Computed values

[HSE06] Cu3RhAg (P2/m, no. 10): formation energy from the elements = 0.15 eV atom⁻¹
[rSCAN] PdZrTe4 (P-3m1, no. 164): formation energy from the elements = -0.67 eV atom⁻¹
[r2SCAN] Cd2ScIn3O8 (R-3m): formation energy from the elements = -2.04 eV atom⁻¹
[r2SCAN+rVV10] Pd3Sr2O5 (Cmmm, no. 65): formation energy from the elements = -1.54 eV atom⁻¹
[r2SCAN+rVV10] Pd2AuSn (Fm-3m): formation energy from the elements = -0.39 eV atom⁻¹
[r2SCAN] Al2Ga3InN6 (C222, no. 21): formation energy from the elements = -0.84 eV atom⁻¹
[r2SCAN-L] AuRb3I2 (I4/mmm, no. 139): formation energy from the elements = -1.30 eV atom⁻¹
[HSE06] Al2In2PSb2As (C2, no. 5): formation energy from the elements = -0.35 eV atom⁻¹
[r2SCAN] PtRhCu10 (C2/m): formation energy from the elements = -0.04 eV atom⁻¹
[rev-vdW-DF2] Ca3In2Sn (Cmmm): formation energy from the elements = -0.56 eV atom⁻¹
[AM05] CsRbCdCa2O4 (Cm) (remark: doubtful: it includes the strain energy of another functional's geometry): formation energy from the elements = -1.72 eV atom⁻¹
[r2SCAN] AlIrTaLi (F-43m, no. 216): formation energy from the elements = -0.75 eV atom⁻¹
[LDA] HgCd3Te4 (Pm, no. 6) (remark: doubtful: it includes the strain energy of another functional's geometry): formation energy from the elements = -0.28 eV atom⁻¹
[PBEsol] In3Co2Ti3 (P-62m, no. 189): formation energy from the elements = -0.30 eV atom⁻¹
[r2SCAN] GaIrV (I4mm, no. 107): formation energy from the elements = -0.45 eV atom⁻¹
[vdW-DF3-opt1] PdKRb2F6 (I4/m, no. 87): formation energy from the elements = -2.34 eV atom⁻¹